Computed values

Formula  System  Method  Remark  ⁶⁷Zn C_Q [MHz]
amorphous InGaZnO4 of low density (5.53 g/cm³)  Zn atom (bonded to 3 O at 1.85 to 1.95 Å), defect-free, quenched sample 2  LAK on r2SCAN geometries  such values missed their lab check; a learned potential made the glass  47.0